Calculated properties

An In atom (bonded to 5 O and 1 H; to 5 O without the defect; 1.98 Å from the defect) at interstitial H (charge -1; as H on metal; nearest metals Zn at 1.7 Å, In at 2.0 Å, Zn at 2.5 Å, Zn at 3.2 Å and In at 3.3 Å) in amorphous In-Zn mixed oxide with a molar In-to-Zn ratio of 5:1 was studied in r2SCAN (remark: such values missed their lab check, which had only other elements; a learned potential made the glass; usually not the lowest form at this charge), where its ¹¹⁵In nuclear quadrupole coupling constant (C_Q) equals -130 MHz and its quadrupolar asymmetry equals 0.23.
An In atom (bonded to 5 O at 2.05 to 2.24 Å) in amorphous In-Ga mixed oxide with a molar In-to-Ga ratio of 3:1 (quenched structure 7, no defects) was studied in HSE06 on r2SCAN geometries (remark: such values missed their lab check, which had only other elements; a learned potential made the glass), where its ¹¹⁵In nuclear quadrupole coupling constant (C_Q) equals -280 MHz.
An In atom (bonded to 5 O; 3.43 Å from the defect) at an O vacancy (charge +2; the missing O was bonded to 3 In; nearest metals In at 2.4 Å, In at 2.5 Å, Zn at 2.8 Å, In at 3.2 Å and In at 3.4 Å) in amorphous In-Zn mixed oxide with a molar In-to-Zn ratio of 2:1 was studied in r2SCAN (remark: such values missed their lab check, which had only other elements; a learned potential made the glass), where its ¹¹⁵In nuclear quadrupole coupling constant (C_Q) equals 92 MHz and its quadrupolar asymmetry equals 0.38.
Within r2SCAN, an In atom (bonded to 6 O; to 5 O without the defect; 2.67 Å from the defect) at interstitial H (charge +1; as a hydroxyl; nearest metals Zn at 2.4 Å, In at 2.5 Å, Zn at 2.7 Å, In at 2.7 Å and Ga at 3.0 Å) in amorphous InGaZnO_x (In/Ga/Zn molar ratio 2/1/3) (remark: such values missed their lab check, which had only other elements; a learned potential made the glass; includes a lasting rearrangement of the glass) is found to have a ¹¹⁵In nuclear quadrupole coupling constant (C_Q) of -265 MHz and a quadrupolar asymmetry of 0.84.
Within LAK on r2SCAN geometries, an In atom (bonded to 6 O; 3.64 Å from the defect) at an O vacancy holding one H (charge +1; as H on metal; the missing O was bonded to 2 In and 2 Zn; nearest metals Zn at 1.9 Å, In at 2.1 Å, Zn at 2.6 Å, In at 3.0 Å and In at 3.6 Å) in amorphous In-Zn mixed oxide with a molar In-to-Zn ratio of 1:1 (remark: such values missed their lab check, which had only other elements; a learned potential made the glass) is found to have a ¹¹⁵In nuclear quadrupole coupling constant (C_Q) of 56 MHz.
Within r2SCAN, an In atom (bonded to 6 O; 2.69 Å from the defect) at interstitial H (charge -1; as a hydroxyl; nearest metals Zn at 2.3 Å, In at 2.5 Å, Zn at 2.5 Å, In at 2.7 Å and In at 3.0 Å) in amorphous InGaZnO_x (In/Ga/Zn molar ratio 3/1/1) (remark: such values missed their lab check, which had only other elements; a learned potential made the glass; metals trap two of the electrons, and in HSE06 such forms are almost never as stable as charge +1) is found to have a ¹¹⁵In nuclear quadrupole coupling constant (C_Q) of -155 MHz and a quadrupolar asymmetry of 0.53.
Within r2SCAN, an In atom (bonded to 5 O; 2.50 Å from the defect) at interstitial H (charge -1; as H on metal; nearest metals Ga at 1.5 Å, In at 2.5 Å, Ga at 2.6 Å, Ga at 3.1 Å and In at 3.4 Å) in amorphous In-Ga oxide (In:Ga = 2:1) (remark: such values missed their lab check, which had only other elements; a learned potential made the glass; usually not the lowest form at this charge; includes a lasting rearrangement of the glass) is found to have a ¹¹⁵In nuclear quadrupole coupling constant (C_Q) of 381 MHz and a quadrupolar asymmetry of 0.37.
Within LAK on r2SCAN geometries, an In atom (bonded to 5 O; 3.81 Å from the defect) at interstitial H (charge -1; as H on metal; nearest metals Zn at 1.7 Å, In at 1.8 Å, In at 2.6 Å, In at 3.3 Å and Ga at 3.7 Å) in amorphous In-Ga-Zn oxide (In:Ga:Zn = 3:2:1) (remark: such values missed their lab check, which had only other elements; a learned potential made the glass; usually not the lowest form at this charge) is found to have a ¹¹⁵In nuclear quadrupole coupling constant (C_Q) of 197 MHz.
Within r2SCAN, an In atom (bonded to 5 O at 2.09 to 2.24 Å) in amorphous InGaZnO_x (In/Ga/Zn molar ratio 2/3/1) (quenched structure 8, no defects) (remark: such values missed their lab check, which had only other elements; a learned potential made the glass) is found to have a ¹¹⁵In nuclear quadrupole coupling constant (C_Q) of 167 MHz and a quadrupolar asymmetry of 0.32.
Within HSE06 on r2SCAN geometries, an In atom (bonded to 6 O at 2.11 to 2.27 Å) in amorphous In-Ga-Zn oxide (In:Ga:Zn = 1:2:1) (defect-free, quenched sample 7) (remark: such values missed their lab check, which had only other elements; a learned potential made the glass) is found to have a ¹¹⁵In nuclear quadrupole coupling constant (C_Q) of -130 MHz.
An In atom (bonded to 5 O; 3.98 Å from the defect) at an O vacancy (charge +2; the missing O was bonded to 1 In and 2 Ga; nearest metals Ga at 2.6 Å, In at 2.6 Å, Ga at 2.8 Å, Ga at 3.0 Å and Ga at 3.2 Å) in amorphous In-Ga-Zn oxide (In:Ga:Zn = 1:4:1) was studied in LAK on r2SCAN geometries (remark: such values missed their lab check, which had only other elements; a learned potential made the glass; the sign means little, as η is near 1), where its ¹¹⁵In nuclear quadrupole coupling constant (C_Q) equals 66 MHz.
An In atom (bonded to 5 O; to 6 O without the defect; 3.89 Å from the defect) at interstitial H (charge -1; as a hydroxyl; nearest metals In at 2.5 Å, In at 2.6 Å, In at 2.6 Å, In at 2.7 Å and In at 3.0 Å) in In2O3 in the amorphous phase was studied in r2SCAN (remark: such values missed their lab check, which had only other elements; a learned potential made the glass; it may ionize in a larger cell; metals trap two of the electrons, and in HSE06 such forms are almost never as stable as charge +1; includes a lasting rearrangement of the glass), where its ¹¹⁵In nuclear quadrupole coupling constant (C_Q) equals 195 MHz and its quadrupolar asymmetry equals 0.45.
Within LAK on r2SCAN geometries, an In atom (bonded to 5 O; to 6 O without the defect; 2.64 Å from the defect) at interstitial H (charge -1; as H on metal; nearest metals In at 1.8 Å, Zn at 2.0 Å, In at 2.6 Å, Ga at 3.0 Å and Ga at 3.2 Å) in amorphous InGaZnO_x (In/Ga/Zn molar ratio 4/1/1) (remark: such values missed their lab check, which had only other elements; a learned potential made the glass; usually not the lowest form at this charge) is found to have a ¹¹⁵In nuclear quadrupole coupling constant (C_Q) of 328 MHz.
An In atom (with a share of the trapped electrons; neighbours O at 2.12, 2.14, 2.31 and 2.56 Å; nearest metal In at 2.83 Å; 1.66 Å from the defect) at an O vacancy holding one H (charge -1; as H on metal; the missing O was bonded to 2 In and 2 Zn; nearest metals In at 1.7 Å, In at 2.0 Å, Zn at 2.3 Å, Zn at 2.9 Å and Ga at 3.6 Å) in amorphous InGaZnO_x (In/Ga/Zn molar ratio 5/1/3) was studied in LAK on r2SCAN geometries (remark: such values missed their lab check, which had only other elements; a learned potential made the glass; it may ionize in a larger cell; metals trap two of the electrons, and in HSE06 such forms are almost never as stable as charge +1; the sign means little, as η is near 1), where its ¹¹⁵In nuclear quadrupole coupling constant (C_Q) equals 305 MHz and its quadrupolar asymmetry equals 0.90.
Within HSE06 on r2SCAN geometries, an In atom (bonded to 5 O; to 6 O without the defect; 2.82 Å from the defect) at interstitial H (charge -1; as H on metal; nearest metals Zn at 1.7 Å, In at 1.9 Å, In at 2.8 Å, Zn at 2.8 Å and Zn at 2.9 Å) in amorphous In-Zn mixed oxide with a molar In-to-Zn ratio of 1:5 (remark: such values missed their lab check, which had only other elements; a learned potential made the glass; usually not the lowest form at this charge) is found to have a ¹¹⁵In nuclear quadrupole coupling constant (C_Q) of -208 MHz.
Within r2SCAN, an In atom (bonded to 5 O; 3.45 Å from the defect) at an O vacancy (charge 0; the missing O was bonded to 3 Ga; nearest metals Ga at 1.4 Å, Ga at 1.9 Å, Ga at 2.3 Å, In at 3.4 Å and Ga at 3.7 Å) in amorphous In-Ga mixed oxide with a molar In-to-Ga ratio of 1:1 (remark: such values missed their lab check, which had only other elements; a learned potential made the glass) is found to have a ¹¹⁵In nuclear quadrupole coupling constant (C_Q) of -146 MHz and a quadrupolar asymmetry of 0.84.
An In atom (bonded to 5 O; 3.60 Å from the defect) at interstitial H (charge -1; as H on metal; nearest metals Zn at 1.6 Å, In at 1.8 Å, Zn at 2.3 Å, Zn at 3.3 Å and In at 3.4 Å) in amorphous In-Zn mixed oxide with a molar In-to-Zn ratio of 1:2 was studied in HSE06 on r2SCAN geometries (remark: such values missed their lab check, which had only other elements; a learned potential made the glass; usually not the lowest form at this charge; the sign means little, as η is near 1), where its ¹¹⁵In nuclear quadrupole coupling constant (C_Q) equals -148 MHz.
Within r2SCAN, an In atom (bonded to 6 O; 4.00 Å from the defect) at an O vacancy holding one H (charge -1; as H on metal; the missing O was bonded to 1 In and 2 Ga; nearest metals Ga at 1.7 Å, Ga at 1.9 Å, In at 2.2 Å, In at 3.2 Å and Ga at 3.5 Å) in amorphous In-Ga mixed oxide with a molar In-to-Ga ratio of 1:2 (remark: such values missed their lab check, which had only other elements; a learned potential made the glass; the structure isn't a minimum in HSE06; metals trap two of the electrons, and in HSE06 such forms are almost never as stable as charge +1) is found to have a ¹¹⁵In nuclear quadrupole coupling constant (C_Q) of 121 MHz and a quadrupolar asymmetry of 0.88.
An In atom (bonded to 6 O; 3.68 Å from the defect) at an O vacancy holding one H (charge +1; as H on metal; the missing O was bonded to 1 In and 2 Zn; nearest metals Zn at 1.9 Å, Zn at 2.0 Å, In at 2.3 Å, Zn at 2.8 Å and Zn at 3.1 Å) in amorphous InGaZnO_x (In/Ga/Zn molar ratio 5/1/6) was studied in LAK on r2SCAN geometries (remark: such values missed their lab check, which had only other elements; a learned potential made the glass; includes a lasting rearrangement of the glass), where its ¹¹⁵In nuclear quadrupole coupling constant (C_Q) equals -82 MHz.
An In atom (bonded to 5 O at 2.11 to 2.18 Å) in amorphous InGaZnO_x (In/Ga/Zn molar ratio 10/1/1) (quenched structure 7, no defects) was studied in HSE06 on r2SCAN geometries (remark: such values missed their lab check, which had only other elements; a learned potential made the glass), where its ¹¹⁵In nuclear quadrupole coupling constant (C_Q) equals 218 MHz.
Within HSE06 on r2SCAN geometries, an In atom (bonded to 6 O; 3.87 Å from the defect) at an O vacancy holding one H (charge -1; as H on metal; the missing O was bonded to 2 In and 1 Zn; nearest metals In at 1.8 Å, In at 1.9 Å, Zn at 2.2 Å, Ga at 2.8 Å and Ga at 3.0 Å) in InGaZnO4 in the amorphous phase (remark: such values missed their lab check, which had only other elements; a learned potential made the glass; the structure isn't a minimum in HSE06; it may ionize in a larger cell; metals trap two of the electrons, and in HSE06 such forms are almost never as stable as charge +1) is found to have a ¹¹⁵In nuclear quadrupole coupling constant (C_Q) of 339 MHz.
Within LAK on r2SCAN geometries, an In atom (bonded to 5 O; 3.07 Å from the defect) at an O vacancy with one H 2.6 Å away (charge -1; as H on metal; the missing O was bonded to 3 In; the metals nearest to the vacant site are In at 1.7 Å, In at 1.8 Å, In at 2.3 Å, In at 3.1 Å and Ga at 3.4 Å) in amorphous InGaZnO_x (In/Ga/Zn molar ratio 2/1/1) (remark: such values missed their lab check, which had only other elements; a learned potential made the glass; it may ionize in a larger cell; metals trap two of the electrons, and in HSE06 such forms are almost never as stable as charge +1) is found to have a ¹¹⁵In nuclear quadrupole coupling constant (C_Q) of 82 MHz.